First-principles data

We ran HSE06 ΔSCF on r2SCAN+rVV10 geometries on a C atom (bonded to H, N and C; one of 2 alike) of intact adsorbed pyridine on α-cristobalite SiO2(101) slab with a surface F density of 4.9 atoms/nm² (adsorbed at a surface density of 0.61 × 10¹⁴ per cm²) (remark: its lab check passed, but had no case like this) and found that its C 1s core ionization energy (relative to the vacuum level of the surface with no adsorbate, calibrated using one experimental peak) is 292.49 eV.
When a C atom (in C4H11OSi; bonded to 3 H and Si, and to Ru of the surface) of reacted SiMe3(OEt) (split into C4H11OSi (on Ru) and CH3 (on Ru)) on uncovered (0001) face of ruthenium (adsorbed at a surface density of 0.99 × 10¹⁴ per cm²) is calculated with PBEsol ΔSCF on r2SCAN+rVV10 geometries (remark: its lab check passed, but had no case like this; other products may be lower), the C 1s core-electron binding energy (CEBE) from EF on a scale anchored to one measured line is 283.59 eV.